K₂ScSbS₄ in #10 by DFT (PBEsol) -> ⟨ε∞⟩ 7.353, zero-frequency electronic refractive index (directional average) 2.712
ordered Ba₀.₅Ca₀.₅InAlTe₄ in #89, -3% equibiaxial strain in (001) by DFT (PBEsol) (remark: doubtful) -> ⟨ε∞⟩ 9.995, zero-frequency electronic refractive index (directional average) 3.162